Simulation summary

1. Pd4Cu3In2 (C2/m), neutral Cu-on-Pd antisite (next to 6 Cu, 3 In and 3 Pd), 36-atom cell: r2SCAN+SOC DOS within ~0.4 eV of E_F 0.332 states/eV per atom
2. triclinic Ni3Co3Fe2 (P-1, no. 2): optPBE-vdW DOS within ~0.4 eV of E_F 1.229 states/eV per atom, electron spin polarization in an energy window around E_F -42.64 %, highest spin moment of any atom 2.303 μ_B
3. hexagonal PdYMg (P-62m, no. 189): PBEsol DOS within ~0.4 eV of E_F 0.744 states/eV per atom
4. monoclinic Bi4Ag4PbCa3 (Cm, no. 8): r2SCAN DOS within ~0.4 eV of E_F 0.089 states/eV per atom
5. trigonal ZnIrY (P31m, no. 157): HSE06 DOS within ~0.4 eV of E_F 0.385 states/eV per atom
6. trigonal Zr2Y3N4 (P-3m1, no. 164): HISS DOS within ~0.4 eV of E_F 0.309 states/eV per atom
7. triclinic AlZn3Sr3 (P-1, no. 2): OFR2 DOS within ~0.4 eV of E_F 0.698 states/eV per atom
8. monoclinic GeTe (C2/m, no. 12): SCAN+rVV10 DOS within ~0.4 eV of E_F 0.276 states/eV per atom
9. hexagonal AlNi2Nb (P6_3/mmc, no. 194), neutral Ni-on-Nb antisite, 32-atom cell: BLYP DOS within ~0.4 eV of E_F 0.656 states/eV per atom
10. rhombohedral TaTiCN (R3m, no. 160), neutral vacant C site, 28-atom cell: PBEsol DOS within ~0.4 eV of E_F 0.374 states/eV per atom
11. cubic Ni4ScMg (F-43m, no. 216): vdW-DF DOS within ~0.4 eV of E_F 0.820 states/eV per atom
12. monoclinic ThBrCl (P2_1/m, no. 11), I dopant on a Br site, 1 in 8: HSE06+D3(BJ) DOS within ~0.4 eV of E_F 0.319 states/eV per atom
13. Sr3Zn8Ga3 (C2/m), neutral B interstitial, 28-atom cell: r2SCAN DOS within ~0.4 eV of E_F 0.376 states/eV per atom
14. tetragonal Ga3NiPt4Sr2 (P-4m2, no. 115): N12 DOS within ~0.4 eV of E_F 0.542 states/eV per atom
15. tetragonal AgSrSi (I-4m2, no. 119), Pd dopant on an Ag site, 1 in 10: PBEsol DOS within ~0.4 eV of E_F 0.543 states/eV per atom
16. rhombohedral ordered Ta0.625Nb0.375C (R-3m, no. 166), O dopant on a C site (site 1 of 4), 12.5% O: r2SCAN DOS within ~0.4 eV of E_F 0.335 states/eV per atom
17. orthorhombic Ni8Ti15La (Imm2, no. 44): PBEsol DOS within ~0.4 eV of E_F 1.486 states/eV per atom
18. Mo4Co3NiGe4 (Pm): PBEsol DOS within ~0.4 eV of E_F 0.913 states/eV per atom, E_mix (ref. MoCoGe and MoNiGe, both Pnma) 4.255 meV/atom
19. hexagonal Al2Cu4HfSr (P-6m2, no. 187): HSE06 DOS within ~0.4 eV of E_F 0.366 states/eV per atom
20. monoclinic AuTi10Sb5 (C2, no. 5): r2SCAN+SOC DOS within ~0.4 eV of E_F 0.842 states/eV per atom
21. monoclinic Zn4LaMg8 (C2/m, no. 12), Al dopant on a Mg site (12-fold site), 1 in 16: HSE06 DOS within ~0.4 eV of E_F 0.296 states/eV per atom
22. trigonal Zn8IrMg3 (P3m1, no. 156), neutral Zn-on-Mg antisite (next to 3 Ir, 1 Mg and 12 Zn), 36-atom cell: HSE06 DOS within ~0.4 eV of E_F 0.221 states/eV per atom
23. hexagonal FeCrAs (P-62m, no. 189), Ni dopant on a Cr site, 1 in 9: HSE06 (remark: not the ground state) DOS within ~0.4 eV of E_F 0.233 states/eV per atom, electron spin polarization in an energy window around E_F -6.58 %, total spin moment m_s of the cell 43.22 μ_B, highest spin moment of any atom 3.201 μ_B
24. tetragonal V5Se4 (I4/m, no. 87), Ag dopant on a vanadium site (12-fold site), 1 in 15: r2SCAN+SOC DOS within ~0.4 eV of E_F 0.759 states/eV per atom
25. monoclinic Pb6Se5 (C2/m, no. 12): r2SCAN DOS within ~0.4 eV of E_F 0.174 states/eV per atom
26. trigonal Fe6BSi2 (P31m, no. 157), neutral vacant Fe site (13-fold site), 27-atom cell: LDA DOS within ~0.4 eV of E_F 0.645 states/eV per atom, electron spin polarization in an energy window around E_F -41.93 %, total spin moment m_s of the cell 34.73 μ_B, highest spin moment of any atom 2.329 μ_B
27. trigonal InTi2Ba3O9 (P-3m1, no. 164): HSE06 DOS within ~0.4 eV of E_F 0.220 states/eV per atom, electron spin polarization in an energy window around E_F -86.97 %, highest spin moment of any atom 0.276 μ_B
28. CsCl-type RhIn (Pm-3m), Ta substituting for Rh, 1 in 16: PBEsol DOS within ~0.4 eV of E_F 0.532 states/eV per atom
29. tetragonal PdLaMgSi2 (I-4m2, no. 119): HSE06 DOS within ~0.4 eV of E_F 0.211 states/eV per atom
30. monoclinic Sn2Ge3C (Cm, no. 8): r2SCAN DOS within ~0.4 eV of E_F 0.057 states/eV per atom
31. monoclinic Sc4BBrCl4 (C2/m, no. 12), neutral B-on-Cl antisite (4-fold site), 30-atom cell: PBEsol DOS within ~0.4 eV of E_F 0.325 states/eV per atom
32. α-Ti (P6_3/mmc, no. 194), substitutional Ga atom, 2.08% Ga: r2SCAN DOS within ~0.4 eV of E_F 1.107 states/eV per atom